First-principles data

amorphous In-Ga-Zn oxide (In:Ga:Zn = 2:1:3), H atom (of a hydroxyl; nearest O at 0.972 and 2.11 Å; its O has Ga at 2.04 Å (which has 5 O), Zn at 2.17 Å (6 O), In at 2.36 Å (5 O)) at interstitial H (charge +1; as a hydroxyl; nearest metals Ga at 2.5 Å, In at 2.5 Å, Ga at 2.8 Å, Zn at 2.9 Å and In at 2.9 Å)
functional: LAK on r2SCAN geometries
remark: such values missed their lab check, which had only other elements; a learned potential made the glass
²H QCC (C_Q): 0.276 MHz
asymmetry parameter η of the electric field gradient tensor: 0.07

wurtzite AlN with Zn on 16.7% of the cation sites and Hf on 16.7% of the cation sites, (0001) film at -1% biaxial strain, one quasi-random Al32Zn8Hf8N48 cell, uniform polarization reversal through the layered hexagonal structure
functional: DFT-r2SCAN
remark: the same calculation in r2SCAN+rVV10 missed its lab check; real films switch at far lower fields
E$_{c}$,int from the path's maximum slope, forward direction: 32.2 MV/cm
intrinsic switching field from the maximum slope of the energy path, backward: 32.3 MV/cm